First-principles data

| Compound | Case | Theory | Remark | ⁷¹Ga QCC (C_Q) [MHz] | Asymmetry η_Q of the quadrupole coupling tensor |
|---|---|---|---|---|---|
| amorphous InGaZnO₄ cooled from the melt at 270 K/ps | Ga atom (neighbours O at 1.86, 1.92, 1.93 and 2.20 Å; H at 1.59 Å; nearest metal Zn at 2.94 Å; 1.59 Å from the defect) at interstitial H (charge -1; as H on metal; nearest metals Ga at 1.6 Å, Zn at 2.3 Å, Zn at 2.5 Å, In at 3.1 Å and Ga at 3.1 Å) | LAK on r2SCAN geometries | such values missed their lab check; a learned potential made the glass; usually not the lowest form at this charge | -25.9 | 0.53 |